According to TM, V2PdN (R-3m, rhombohedral) has a calculated E_gap of 0.00 eV.

At the DFT-PBEsol level, Ca2Ag (I4/mmm, tetragonal) shows a bulk modulus B0 of 29 GPa.

When AlP (F-43m) is measured, the band gap is 2.43 eV. According to DFT (LDA), aluminium phosphide (P42/mnm, tetragonal) has a calculated E_gap of 1.65 eV.

According to DFT-HSE06, PbSnSSe (Cm) has a calculated minimum direct band gap of 1.330 eV and a hole conductivity effective mass (directional harmonic mean) of 0.380 m₀.